Calculated properties

Calculations on the F-H pair (F_i–H_i) in GaN (net spin 1 μB at charge +1 and 0 μB at charge 0, in a metastable form at charge 0) with HSE06 hybrid DFT (remark: the same atoms are lower as another defect) yield an offset ΔQ of the potential energy curve minima for charge states +1 and 0 of 5.24 amu^½ Å and a peak atomic displacement for the +1/0 charge-state pair of 0.57 angstrom. With HSE06 hybrid DFT, we obtain for the Zr-O pair (Zr_Si–O_i) in α-quartz SiO2 (P3221, No. 154) (net spin 0 μB at charge 0 and 1 μB at charge -1) an offset ΔQ of the potential energy curve minima for charge states 0 and -1 of 4.23 amu^½ Å and a peak atomic displacement for the 0/-1 charge-state pair of 0.47 angstrom.